compound	symmetry	theory	lattice constant a [Å]	lattice constant c [Å]	density [g/cm³]	mean distance to the nearest neighbour [Å]	shortest distance from Mg to its first shell of neighbours [Å]	longest distance from Mg to its first shell of neighbours [Å]
Zn2Mg3O5	#166	GGA-PBE	3.031	37.09	4.788	2.135	2.119	2.137